{"formula": "AlP (F-43m) with Zn on 3.12% of the Al sites (7.6×10²⁰ cm⁻³)", "case": "periodic array of neutral dopants, at the undoped r2SCAN lattice, no spin-orbit coupling", "xc": "HSE06 on r2SCAN geometries", "remark": "not checked against measurements", "ΔE_VBM (doped minus undoped, host cores aligned) [eV]": 0.142, "unfolded spectral weight of the valence band maximum [%]": 91, "percentage contribution of zinc to the valence band maximum (VBM) [%]": 3.3, "CBM energy of the doped crystal relative to the pristine CBM, after alignment at the host cores [eV]": 0.069, "spectral weight retained by the conduction band edge [%]": 99, "Zn contribution to the conduction band minimum [%]": 1.1}
{"formula": "cubic SrTiO3 (Pm-3m) doped with Ge on 3.7% of the Ti sites (6.2×10²⁰ cm⁻³)", "case": "neutral dopants in a periodic supercell, undoped r2SCAN lattice parameters, without SOC", "xc": "TASK on r2SCAN geometries", "remark": "not checked against measurements", "ΔE_VBM (doped minus undoped, host cores aligned) [eV]": 0.008, "unfolded spectral weight of the valence band maximum [%]": 100, "percentage contribution of germanium to the valence band maximum (VBM) [%]": 0.0, "CBM energy of the doped crystal relative to the pristine CBM, after alignment at the host cores [eV]": 0.018, "spectral weight retained by the conduction band edge [%]": 86, "Ge contribution to the conduction band minimum [%]": 0.0}
{"formula": "GaN:In (P6₃mc) with [In] = 6.1×10²⁰ cm⁻³ (1.39% of Ga sites)", "case": "neutral dopants in a periodic supercell, undoped r2SCAN lattice parameters, without SOC", "xc": "DFT (r2SCAN)", "remark": "not checked against measurements", "ΔE_VBM (doped minus undoped, host cores aligned) [eV]": 0.005, "unfolded spectral weight of the valence band maximum [%]": 99, "percentage contribution of indium to the valence band maximum (VBM) [%]": 0.5, "CBM energy of the doped crystal relative to the pristine CBM, after alignment at the host cores [eV]": -0.017, "spectral weight retained by the conduction band edge [%]": 100, "In contribution to the conduction band minimum [%]": 1.4}
{"formula": "heavily doped InAs (F-43m) with 1.56% substitution of In by Ga ([Ga] = 2.8×10²⁰ cm⁻³)", "case": "periodic doping, neutral charge state, lattice vectors held at pristine r2SCAN+rVV10 values, SOC off", "xc": "LAK on r2SCAN geometries", "remark": "not checked against measurements", "ΔE_VBM (doped minus undoped, host cores aligned) [eV]": -0.003, "unfolded spectral weight of the valence band maximum [%]": 100, "percentage contribution of gallium to the valence band maximum (VBM) [%]": 0.3, "CBM energy of the doped crystal relative to the pristine CBM, after alignment at the host cores [eV]": -0.018, "spectral weight retained by the conduction band edge [%]": 100, "Ga contribution to the conduction band minimum [%]": 1.1}
{"formula": "heavily doped ZnTe (F-43m) with 1.56% substitution of Te by N ([N] = 2.8×10²⁰ cm⁻³)", "case": "periodic doping, neutral charge state, lattice vectors held at pristine r2SCAN+rVV10 values, SOC off", "xc": "TASK on r2SCAN geometries", "remark": "not checked against measurements", "ΔE_VBM (doped minus undoped, host cores aligned) [eV]": -0.005, "unfolded spectral weight of the valence band maximum [%]": 97, "percentage contribution of nitrogen to the valence band maximum (VBM) [%]": 0.8}
{"formula": "GaP (F-43m) at 6.25% C occupancy of the Ga site (1.5×10²¹ C atoms per cm³)", "case": "neutral dopants in a periodic supercell, undoped r2SCAN lattice parameters, without SOC", "xc": "HSE06 on r2SCAN geometries", "remark": "not checked against measurements", "ΔE_VBM (doped minus undoped, host cores aligned) [eV]": -0.048, "unfolded spectral weight of the valence band maximum [%]": 92, "percentage contribution of carbon to the valence band maximum (VBM) [%]": 1.0, "VB edge exchange splitting (minority spin minus majority spin) [eV]": 0.016}
{"formula": "heavily doped GaP (F-43m) with 1.56% substitution of Ga by Cd ([Cd] = 3.9×10²⁰ cm⁻³)", "case": "neutral dopants in a periodic supercell, undoped r2SCAN lattice parameters, without SOC", "xc": "DFT (r2SCAN)", "remark": "not checked against measurements", "ΔE_VBM (doped minus undoped, host cores aligned) [eV]": 0.089, "unfolded spectral weight of the valence band maximum [%]": 88, "percentage contribution of cadmium to the valence band maximum (VBM) [%]": 3.0, "CBM energy of the doped crystal relative to the pristine CBM, after alignment at the host cores [eV]": 0.030, "spectral weight retained by the conduction band edge [%]": 98, "Cd contribution to the conduction band minimum [%]": 0.4}
{"formula": "anatase-phase TiO2 (space group I41/amd) with 6.25% of the Ti atoms replaced by Hf (1.8×10²¹ cm⁻³)", "case": "neutral dopants in a periodic supercell, undoped r2SCAN lattice parameters, without SOC", "xc": "DFT (r2SCAN)", "remark": "not checked against measurements", "ΔE_VBM (doped minus undoped, host cores aligned) [eV]": -0.021, "unfolded spectral weight of the valence band maximum [%]": 99, "percentage contribution of hafnium to the valence band maximum (VBM) [%]": 0.4, "CBM energy of the doped crystal relative to the pristine CBM, after alignment at the host cores [eV]": 0.032, "spectral weight retained by the conduction band edge [%]": 92, "Hf contribution to the conduction band minimum [%]": 0.6}
{"formula": "SiGe (F-43m) at 6.25% Zn occupancy of the Ge site (1.5×10²¹ Zn atoms per cm³)", "case": "ordered alloy supercell, periodic charge-neutral doping, pristine r2SCAN lattice constants, SOC not included", "xc": "DFT (r2SCAN)", "remark": "not checked against measurements", "ΔE_VBM (doped minus undoped, host cores aligned) [eV]": 0.378, "unfolded spectral weight of the valence band maximum [%]": 86, "percentage contribution of zinc to the valence band maximum (VBM) [%]": 8.3, "CBM energy of the doped crystal relative to the pristine CBM, after alignment at the host cores [eV]": 0.167, "spectral weight retained by the conduction band edge [%]": 97, "Zn contribution to the conduction band minimum [%]": 2.2}
{"formula": "heavily doped InAs (F-43m) with 1.56% substitution of In by Y ([Y] = 2.8×10²⁰ cm⁻³)", "case": "periodic doping, neutral charge state, lattice vectors held at pristine r2SCAN+rVV10 values, SOC off", "xc": "LAK on r2SCAN geometries", "remark": "not checked against measurements", "ΔE_VBM (doped minus undoped, host cores aligned) [eV]": -0.029, "unfolded spectral weight of the valence band maximum [%]": 98, "percentage contribution of yttrium to the valence band maximum (VBM) [%]": 0.9, "CBM energy of the doped crystal relative to the pristine CBM, after alignment at the host cores [eV]": 0.039, "spectral weight retained by the conduction band edge [%]": 97, "Y contribution to the conduction band minimum [%]": 0.2}
{"formula": "hexagonal 2H-MoSe2 (P63/mmc) with Mo sites 4.17% occupied by Tc (6.7×10²⁰ dopants/cm³)", "case": "bulk, supercell with neutral dopants, fixed undoped r2SCAN+rVV10 lattice, Wyckoff site symmetry mm2, spin-orbit coupling omitted", "xc": "LAK on r2SCAN+rVV10 geometries", "remark": "not checked against measurements; another form is close in energy, and other methods may prefer it", "ΔE_VBM (doped minus undoped, host cores aligned) [eV]": -0.026, "unfolded spectral weight of the valence band maximum [%]": 95, "percentage contribution of technetium to the valence band maximum (VBM) [%]": 4.0, "VB edge exchange splitting (minority spin minus majority spin) [eV]": 0.059, "CBM energy of the doped crystal relative to the pristine CBM, after alignment at the host cores [eV]": -0.029, "spectral weight retained by the conduction band edge [%]": 67}
{"formula": "lead-doped germanium (Fd-3m) with a substitutional dopant concentration of 3.4×10²⁰ cm⁻³ (0.781 at.%)", "case": "neutral dopants in a periodic supercell, undoped r2SCAN lattice parameters, without SOC, CBM taken at L", "xc": "LAK on r2SCAN geometries", "remark": "not checked against measurements", "ΔE_VBM (doped minus undoped, host cores aligned) [eV]": 0.027, "unfolded spectral weight of the valence band maximum [%]": 98, "percentage contribution of lead to the valence band maximum (VBM) [%]": 1.7, "CBM energy of the doped crystal relative to the pristine CBM, after alignment at the host cores [eV]": 0.001, "spectral weight retained by the conduction band edge [%]": 99, "Pb contribution to the conduction band minimum [%]": 0.4}
{"formula": "γ-InSe (R3m) with 2 at.% of the In sublattice occupied by Sn (3.4×10^20 cm^-3)", "case": "bulk layered crystal, periodic array of neutral dopants, site beside 3 Se and 1 In (in its layer's upper half, along z), at the undoped r2SCAN+rVV10 lattice, site symmetry m, no spin-orbit coupling", "xc": "LAK on r2SCAN+rVV10 geometries", "remark": "not checked against measurements; another form is close in energy, and other methods may prefer it", "ΔE_VBM (doped minus undoped, host cores aligned) [eV]": -0.012, "unfolded spectral weight of the valence band maximum [%]": 99, "percentage contribution of tin to the valence band maximum (VBM) [%]": 0.4, "VB edge exchange splitting (minority spin minus majority spin) [eV]": 0.007}
{"formula": "cubic SrTiO3 (Pm-3m) with Sb at 6.25% of the Ti positions and a dopant density of 1.0 × 10²¹ /cm³", "case": "neutral dopants in a periodic supercell, undoped r2SCAN lattice parameters, without SOC", "xc": "TASK on r2SCAN geometries", "remark": "not checked against measurements; forms that distort the whole host were lower", "ΔE_VBM (doped minus undoped, host cores aligned) [eV]": -0.081, "unfolded spectral weight of the valence band maximum [%]": 100, "percentage contribution of antimony to the valence band maximum (VBM) [%]": 0.0, "CBM energy of the doped crystal relative to the pristine CBM, after alignment at the host cores [eV]": 0.122, "spectral weight retained by the conduction band edge [%]": 88, "Sb contribution to the conduction band minimum [%]": 0.1}
{"formula": "MgZnO2 (Pmc21) with In on 12.5% of the Zn sites (2.6×10²¹ cm⁻³)", "case": "ordered alloy, periodic array of neutral dopants, at the undoped r2SCAN lattice, no spin-orbit coupling", "xc": "TASK on r2SCAN geometries", "remark": "not checked against measurements", "ΔE_VBM (doped minus undoped, host cores aligned) [eV]": -0.106, "unfolded spectral weight of the valence band maximum [%]": 94, "percentage contribution of indium to the valence band maximum (VBM) [%]": 0.3, "CBM energy of the doped crystal relative to the pristine CBM, after alignment at the host cores [eV]": -0.588, "spectral weight retained by the conduction band edge [%]": 93, "In contribution to the conduction band minimum [%]": 18}
{"formula": "heavily doped ZnSe (F-43m) with 3.12% substitution of Se by I ([I] = 6.9×10²⁰ cm⁻³)", "case": "neutral dopants in a periodic supercell, undoped r2SCAN lattice parameters, without SOC", "xc": "DFT (r2SCAN)", "remark": "not checked against measurements", "ΔE_VBM (doped minus undoped, host cores aligned) [eV]": -0.047, "unfolded spectral weight of the valence band maximum [%]": 98, "percentage contribution of iodine to the valence band maximum (VBM) [%]": 1.5, "CBM energy of the doped crystal relative to the pristine CBM, after alignment at the host cores [eV]": -0.026, "spectral weight retained by the conduction band edge [%]": 99, "I contribution to the conduction band minimum [%]": 0.9}
{"formula": "heavily doped AlP (F-43m) with 3.12% substitution of Al by Mg ([Mg] = 7.6×10²⁰ cm⁻³)", "case": "neutral dopants in a periodic supercell, undoped r2SCAN lattice parameters, without SOC", "xc": "DFT (r2SCAN)", "remark": "not checked against measurements", "ΔE_VBM (doped minus undoped, host cores aligned) [eV]": 0.086, "unfolded spectral weight of the valence band maximum [%]": 90, "percentage contribution of magnesium to the valence band maximum (VBM) [%]": 0.9, "CBM energy of the doped crystal relative to the pristine CBM, after alignment at the host cores [eV]": 0.051, "spectral weight retained by the conduction band edge [%]": 99, "Mg contribution to the conduction band minimum [%]": 0.5}
{"formula": "2H-MoTe2 (P63/mmc) with Se on 6.25% of the Te sites (1.6×10²¹ cm⁻³)", "case": "bulk layered crystal, periodic array of neutral dopants, at the undoped r2SCAN+rVV10 lattice, no spin-orbit coupling", "xc": "TASK on r2SCAN+rVV10 geometries", "remark": "not checked against measurements", "ΔE_VBM (doped minus undoped, host cores aligned) [eV]": 0.021, "unfolded spectral weight of the valence band maximum [%]": 98, "percentage contribution of selenium to the valence band maximum (VBM) [%]": 2.3}
{"formula": "GaAs (F-43m) at 6.25% Tl occupancy of the Ga site (1.4×10²¹ Tl atoms per cm³)", "case": "neutral dopants in a periodic supercell, undoped r2SCAN lattice parameters, without SOC", "xc": "DFT (r2SCAN)", "remark": "not checked against measurements", "ΔE_VBM (doped minus undoped, host cores aligned) [eV]": 0.059, "unfolded spectral weight of the valence band maximum [%]": 96, "percentage contribution of thallium to the valence band maximum (VBM) [%]": 2.8, "CBM energy of the doped crystal relative to the pristine CBM, after alignment at the host cores [eV]": -0.016, "spectral weight retained by the conduction band edge [%]": 100, "Tl contribution to the conduction band minimum [%]": 3.9}
{"formula": "heavily doped CdTe (F-43m) with 6.25% substitution of Cd by Al ([Al] = 9.0×10²⁰ cm⁻³)", "case": "periodic doping, neutral charge state, lattice vectors held at pristine r2SCAN+rVV10 values, SOC off", "xc": "TASK on r2SCAN geometries", "remark": "not checked against measurements", "ΔE_VBM (doped minus undoped, host cores aligned) [eV]": -0.123, "unfolded spectral weight of the valence band maximum [%]": 94, "percentage contribution of aluminum to the valence band maximum (VBM) [%]": 0.2, "CBM energy of the doped crystal relative to the pristine CBM, after alignment at the host cores [eV]": -0.158, "spectral weight retained by the conduction band edge [%]": 98, "Al contribution to the conduction band minimum [%]": 3.2}
{"formula": "2H-WSe2 (P63/mmc) doped on the W site to V/(V + W) = 12.5% (2.0×10²¹ cm⁻³)", "case": "bulk layered material, ordered neutral dopants, lattice constants fixed at pristine r2SCAN+rVV10 values, SOC neglected", "xc": "TASK on r2SCAN+rVV10 geometries", "remark": "not checked against measurements", "ΔE_VBM (doped minus undoped, host cores aligned) [eV]": 0.225, "unfolded spectral weight of the valence band maximum [%]": 81, "percentage contribution of vanadium to the valence band maximum (VBM) [%]": 22, "VB edge exchange splitting (minority spin minus majority spin) [eV]": 0.397, "CBM energy of the doped crystal relative to the pristine CBM, after alignment at the host cores [eV]": 0.056, "spectral weight retained by the conduction band edge [%]": 91}
{"formula": "AlP (F-43m) with S on 1.56% of the P sites (3.8×10²⁰ cm⁻³)", "case": "periodic array of neutral dopants, at the undoped r2SCAN lattice, no spin-orbit coupling", "xc": "TASK on r2SCAN geometries", "remark": "not checked against measurements", "ΔE_VBM (doped minus undoped, host cores aligned) [eV]": -0.022, "unfolded spectral weight of the valence band maximum [%]": 97, "percentage contribution of sulfur to the valence band maximum (VBM) [%]": 0.2, "CBM energy of the doped crystal relative to the pristine CBM, after alignment at the host cores [eV]": -0.045, "spectral weight retained by the conduction band edge [%]": 99, "S contribution to the conduction band minimum [%]": 1.3}
{"formula": "InAs (F-43m) with Ca on 3.12% of the In sites (5.6×10²⁰ cm⁻³)", "case": "periodic array of neutral dopants, at the undoped r2SCAN+rVV10 lattice, no spin-orbit coupling", "xc": "HSE06 on r2SCAN geometries", "remark": "not checked against measurements", "ΔE_VBM (doped minus undoped, host cores aligned) [eV]": 0.031, "unfolded spectral weight of the valence band maximum [%]": 98, "percentage contribution of calcium to the valence band maximum (VBM) [%]": 1.4, "CBM energy of the doped crystal relative to the pristine CBM, after alignment at the host cores [eV]": 0.121, "spectral weight retained by the conduction band edge [%]": 92, "Ca contribution to the conduction band minimum [%]": 0.1}
{"formula": "heavily doped InGaZnO4 (R3m) in which 1.4×10²¹ arsenic atoms per cm³ replace 11.1% of the gallium atoms", "case": "non-SOC calculation, crystal with distinct Ga and Zn layers, ordered array of charge-neutral dopants, local symmetry Cs, undoped lattice constants from r2SCAN", "xc": "HSE06 on r2SCAN geometries", "remark": "not checked against measurements; another form is close in energy, and other methods may prefer it", "ΔE_VBM (doped minus undoped, host cores aligned) [eV]": -0.010, "unfolded spectral weight of the valence band maximum [%]": 99, "percentage contribution of arsenic to the valence band maximum (VBM) [%]": 0.1}
{"formula": "InN:S (P6₃mc) with [S] = 8.9×10²⁰ cm⁻³ (2.78% of N sites)", "case": "neutral dopants in a periodic supercell, undoped r2SCAN lattice parameters, without SOC", "xc": "TASK on r2SCAN geometries", "remark": "not checked against measurements", "ΔE_VBM (doped minus undoped, host cores aligned) [eV]": -0.041, "unfolded spectral weight of the valence band maximum [%]": 97, "percentage contribution of sulfur to the valence band maximum (VBM) [%]": 0.7, "CBM energy of the doped crystal relative to the pristine CBM, after alignment at the host cores [eV]": -0.027, "spectral weight retained by the conduction band edge [%]": 98, "S contribution to the conduction band minimum [%]": 0.9}
{"formula": "heavily doped InGaZnO4 (R3m) in which 1.4×10²¹ lutetium atoms per cm³ replace 11.1% of the zinc atoms", "case": "non-SOC calculation, crystal with distinct Ga and Zn layers, ordered array of charge-neutral dopants, undoped lattice constants from r2SCAN", "xc": "DFT (r2SCAN)", "remark": "not checked against measurements", "ΔE_VBM (doped minus undoped, host cores aligned) [eV]": -0.173, "unfolded spectral weight of the valence band maximum [%]": 79, "percentage contribution of lutetium to the valence band maximum (VBM) [%]": 0.7, "CBM energy of the doped crystal relative to the pristine CBM, after alignment at the host cores [eV]": -0.008, "spectral weight retained by the conduction band edge [%]": 99, "Lu contribution to the conduction band minimum [%]": 1.4}